DFT results

- (Ga, Lu)-codoped w-AlN with Ga on 4.17% and Lu on 4.17% of cation sites, no applied stress, one SQS realization with cell contents Al$_{44}$Ga$_{2}$Lu$_{2}$N$_{48}$: GGA-PBEsol (remark: the same calculation in r2SCAN+rVV10 missed its lab check) electronic dielectric constant in the basal plane 4.72, ion-clamped dielectric constant parallel to c 4.94
- wurtzite GaN doped with 33.3% Sb on the cation sites, no applied stress, one SQS realization with cell contents Ga$_{32}$Sb$_{16}$N$_{48}$: HSE (remark: the same calculation in r2SCAN+rVV10 missed its lab check) electronic dielectric constant in the basal plane 7.37, ion-clamped dielectric constant parallel to c 8.40